Computed values

crystal  symmetry  case  theory  remark  substitution energy [eV]
carbon  Fmmm  B_{C} center, 1 of 64 replaced  optB88-vdW  doubtful: it includes the strain energy of another functional's geometry  0.76
wurtzite gallium nitride  -  Mn_{Ga} center, 1 of 18 replaced  PBEsol  -  1.93
BiSb3S3Te3  -  Sn_{Sb} center (site 2 of 3) in a sheet, 1 of 6 replaced  LDA  doubtful: it includes the strain energy of another functional's geometry  0.08
tungsten molybdenum nitride (WMoN2)  P6_3/mmc  O_{N} center, 1 of 16 replaced  PBE  doubtful: it includes the strain energy of another functional's geometry  0.13
molybdenum platinum silicide (MoPt2Si3)  Pmc2_1  Al_{Si} center (next to 2 Mo, 4 Pt and 2 Si), 1 of 12 replaced  PBE  doubtful: it includes the strain energy of another functional's geometry  -0.22
Sn2CdSeTe2  P3m1  P_{Se} center, 1 of 4 replaced  PBE  doubtful: it includes the strain energy of another functional's geometry  1.29
GeSi2  P1  Ga substituting for Si (site 4 of 8), 1 in 16  MACE-MPA-0 (machine-learned potential)  -  0.23
scandium iridium silicide (Sc4Ir7Si6)  Im-3m  Ti_{Sc} center, 1 of 8 replaced  r2SCAN  -  0.85